compound  case  method  remark  indium-115 quadrupolar coupling C_Q [MHz]
InGaZnO4 (amorphous, quench rate = 270 K/ps)  In atom (bonded to 6 O; 3.65 Å from the defect) at an O vacancy (charge +2; the missing O was bonded to 2 In and 2 Zn; nearest metals Zn at 1.6 Å, Zn at 1.9 Å, In at 2.5 Å, In at 2.6 Å and Ga at 3.0 Å)  HSE06 on r2SCAN geometries  such values missed their lab check, which had only other elements; a learned potential made the glass; includes a lasting rearrangement of the glass  181